Q: What does rev-vdW-DF2 give for CH₃CH₂C(O)CCHCHCH adsorbed on the Co (0001) facet?
A: The shortest bond from adsorbate C to surface Co is 1.92 Å, the shortest bond from adsorbate O to surface Co is 2.00 Å, the longest C-C bond length within the adsorbate is 1.52 Å and the C-O bond length within the adsorbate is 1.36 Å.